Q: What does SevenNet-l3i5 (machine-learned potential) give for VMoTaO6 in P42nm (remark: not the ground state; doubtful: it relaxed to a cell whose proportions differ from the given one's by over 8%)?
A: The lowest Γ-point phonon frequency excluding acoustic modes (imaginary reported as negative) is -212.7 cm⁻¹.

Task: estimate the rVV10 result for C18H10F2N2O4 in P-1 (at 3 GPa).
Answer: lowest Γ-point phonon frequency excluding acoustic modes (imaginary reported as negative) 72.13 cm⁻¹

Q: What does SevenNet-0 (machine-learned potential) give for Hf3Ta2Co2 in C2/m?
A: The lowest Γ-point phonon frequency excluding acoustic modes (imaginary reported as negative) is 41.29 cm⁻¹.

Task: estimate the PET-OMat-S (machine-learned potential) result for Ir7La3Pd2 in R-3m.
Answer: lowest Γ-point phonon frequency excluding acoustic modes (imaginary reported as negative) 54.39 cm⁻¹